DFT results

Compound & System & Theory & Remark & Segregation energy from a substitutional site in bulk CoSi2 (negative if bound) [eV] \\
\hline
B substituting for Si at the (112)[1-10] Σ3 symmetric tilt grain boundary in fluorite-type CoSi$_{2}$ & solute on the roomiest Si site, 1.04 nm² of boundary per solute atom & r2SCAN & not checked against measurements & -0.45 \\